DFT results

When a Zn atom (bonded to 4 O; 3.13 Å from the defect) at an O vacancy (charge +2; the missing O was bonded to 2 In and 2 Zn; nearest metals In at 2.0 Å, Zn at 2.5 Å, In at 2.6 Å, Zn at 3.1 Å and Zn at 3.3 Å) in low-density a-InGaZnO4 model with ρ = 5.53 g·cm⁻³ is calculated with r²SCAN (remark: such values missed their lab check; a learned potential made the glass; includes a lasting rearrangement of the glass; the sign means little, as η is near 1), the quadrupole coupling C_Q of ⁶⁷Zn is -18.2 MHz and the field-gradient asymmetry η is 0.93.
When dicarbonyl(cyclopentadienyl)(ethyl)ruthenium adsorbed on clean Ru(0001) (at a gas pressure of 10 Pa, in a 1.01 nm² simulation cell) is calculated with transition-state theory on r²SCAN+rVV10, the log10 of the equilibrium fractional coverage by the intact molecule, ignoring reactions (250 °C) is 0.0.
When P on Si's site in α-quartz SiO2 (P3221) (net spin 0 μB at charge +1 and 1 μB at charge 0) is calculated with DD-r²SCAN (remark: one charge is never the lowest (negative U); such values missed their lab check), the vertical photoionization energy (electron release from charge 0) is 6.42 eV and the vertical emission energy if radiative (hole capture at charge 0) is 4.16 eV.
When the reaction OH(surface) + 1/2 Br2(g) → Br(surface) + 1/2 O2(g) + 1/2 H2(g) on hydroxylated monoclinic HfO2 (-111) slab, 2.3 terminal OH and 2.3 bridging OH per nm², 4.6 OH per nm² replaced by Br (simulation cell with a 1.31 nm² cross-section parallel to the surface) is calculated with RPBE//r²SCAN+rVV10 (remark: not checked against measurements), the mean reaction energy (from zero up to this coverage) is 1.76 eV.